Q: What does DFT-r2SCAN give for Y₂Cu₃Al₉ [C2/c, monoclinic]?
A: The mean net atomic charge of Y from Bader analysis is 1.38 e, the mean net atomic charge of Cu from Bader analysis is -1.81 e and the mean net atomic charge of Al from Bader analysis is 0.30 e.

Q: What does r2SCAN+U+rVV10 give for CsAg₂MoCl₈ [P1̄, triclinic]?
A: The Ag 4d PDOS at EF (states/eV/Ag atom) is 0.51, the Mo 4d PDOS at EF (states/eV/Mo atom) is 0.098 and the Cl 3p PDOS at EF (states/eV/Cl atom) is 0.19.

Task: estimate the r2SCAN+rVV10 result for Na₂(HPO₃F)₂·5H₂O [C2/c, monoclinic].
Answer: calculated dE_g^dir/d ln V -2.76 eV and bulk modulus B 21.2 GPa

Q: What does DFT-r2SCAN give for SrHgZnF₆ [P3̄1c, trigonal]?
A: The modulus of the zinc nuclear quadrupole coupling e²Qq/h is 2.10 MHz, the highest zero-field quadrupole resonance frequency of the Zn nuclei is 0.629 MHz, the EFG Vzz (F) is -6.32 ×10²¹ V/m² and the F quadrupolar asymmetry parameter ηQ is 0.37.